Simulation summary

At the r²SCAN level, Ca3ZrO5 in Pnma shows a volume of 14.1 Å³ per atom. At the r2SCAN+rVV10 level, GaC3N5 in #6 shows a density of 2.35 g/cm³, an energy above competing phases of 93 meV/atom, a cohesive energy of 5.66 eV/atom and a states at Fermi level of 0.05 per eV per atom. According to r2SCAN+U+rVV10, Ni3SnO5 in Cm has a formation energy of -1.37 eV per atom. At the r2SCAN+U+rVV10 level, VCoCuO4 in #74 shows a net magnetic moment of 0.00 μB per atom. According to r²SCAN, Al2Os4WTa in #123 has a volume of 14.6 Å³ per atom. At the r2SCAN+U, by a search for non-collinear orders level, Mn3MgO4 in #215 shows a net moment with spins free to turn of 0.00 μB per formula unit. According to r2SCAN+U+rVV10, MoSnO4 in #198 (ISPIN = 1) has a density of 4.95 g/cm³. At the r²SCAN level, Ni9CoY2 in #51 shows a net magnetic moment of 0.42 μB per atom. According to r²SCAN, MnPdGa in I4mm has a volume of 15.0 Å³ per atom. At the r2SCAN+U level, RuMnF5 in #2 shows a net magnetic moment of 0.00 μB per atom. According to r2SCAN+DMFT at 600 K with a fixed double counting, Mn3MoC in #221 (double counting: fixed, bands: r2scan, kelvin: 600) has a magnetic ions' share of the states at the poorer edge of the gap by DMFT, taken as 0 if there is no gap or a wide band sets it of 0.00 %. According to HSE06, IrBiKO6 in #149 has a calculated least direct gap of 1.57 eV.